r2SCAN gives a largely disordered Be3Al gate electrode on amorphous HfO2 (remark: a learned potential made the glass; this method failed its lab check) an effective work function of 3.529 eV.
r2SCAN predicts that a W3Ir gate electrode on amorphous Al2O3 (remark: a learned potential made the glass) has a work function of the metal surface exposed by separating the interface of 4.507 eV and an unrelaxed work of separation of 2.546 J m⁻².
r²SCAN+rVV10 with HSE06 band edges predicts that AgSbF6 (110) [Ia-3] covered by Nb4O5 (100) [P42/nmc] (remark: this method failed a lab check: a barrier's change between two metals on one substrate) has a Schottky barrier Φ_n of -0.03 eV and a Schottky barrier Φ_p of 3.37 eV.
r²SCAN+rVV10 predicts that the In (001) [I4/mmm]/HfZrO4 (001) [P-1] [baddeleyite (001)] interface has a smallest cross-interface atomic separation of 2.32 angstrom and a potential step due to the interface dipole of -0.21 eV.
r2SCAN gives a crystalline Cr3W gate electrode on amorphous Al2O3 (remark: a learned potential made the glass) a work function of the metal surface exposed by separating the interface of 4.784 eV and an unrelaxed work of separation of 2.443 J m⁻².
r²SCAN+rVV10 gives P63/mmc AuSn(0001) on C2/c GdNbO4(010) a smallest cross-interface atomic separation of 2.28 angstrom and a potential step due to the interface dipole of -0.06 eV.
r2SCAN gives the NiGe/InP (110) interface a specific interfacial energy of 0.87 J m⁻².
r²SCAN+rVV10 with HSE06 band edges gives SrTiO3 (100) [Pm-3m] grown on SrHfO3 (010) [Pnma] an E_v(film) - E_v(substrate) of 0.47 eV and an E_c(film) - E_c(substrate) of -1.93 eV.